Simulation summary

Task: estimate the r²SCAN result for aluminum on the indium site with added hydrogen near the interface of a-HfO₂ on a-In₃GaZn₂O₈ (a-In₃GaZn₂O₈ side of interface 1, d = 6.9 Å) (remark: one site in one model; includes a wider rearrangement of the stack; not checked against measurements).
Answer: binding energy (positive if bound) relative to interstitial H 6.3 Å into the amorphous In3GaZn2O8 (Fermi level at the VBM of amorphous In3GaZn2O8) 0.55 eV, binding energy (positive if bound) relative to interstitial H 6.3 Å into the amorphous In3GaZn2O8 (Fermi level at mid-gap of amorphous In3GaZn2O8) 0.55 eV and binding energy (positive if bound) relative to interstitial H 6.3 Å into the amorphous In3GaZn2O8 (Fermi level at the CBM of amorphous In3GaZn2O8) 0.55 eV